First-principles data

| Compound | Space group | Theory | Reflectance at a wavelength of 450 nm [%] | Reflectance at a wavelength of 550 nm [%] | Reflectance at a wavelength of 633 nm [%] | Reflectance at a wavelength of 650 nm [%] |
|---|---|---|---|---|---|---|
| La₂CuBi₄ | #115 | r2SCAN+rVV10 | 43 | 42 | 42 | 43 |
| Y2MgAg3 | P-3m1 | DFT-r2SCAN | 35 | 51 | 59 | 60 |
| SrRhCu2Ga4 | R-3m | DFT-r2SCAN | 41 | 54 | 62 | 62 |
| Ti₂Ni₉Zn | #123 | DFT-r2SCAN | 65 | 66 | 68 | 68 |
| Ti₃PdN | #140 | DFT-r2SCAN | 50 | 47 | 51 | 53 |
| YCu₄Au | #216 | DFT-r2SCAN | 54 | 53 | 41 | 40 |
| Pd₃Pt₂Bi₂ | #12 | DFT-r2SCAN | 54 | 58 | 62 | 62 |
| Mo₂CuAl₅ | #123 | DFT-r2SCAN | 51 | 49 | 50 | 50 |
| NiCu₄Zn₃ | #71 | DFT-r2SCAN | 54 | 69 | 71 | 72 |
| BaSr₂Ge₄ | #71 | DFT-r2SCAN | 45 | 37 | 34 | 33 |
| MgAu₁₄Ga | #123 | DFT-r2SCAN | 49 | 60 | 79 | 82 |
| AlZr₆N₄ | #63 | DFT-r2SCAN | 50 | 48 | 56 | 57 |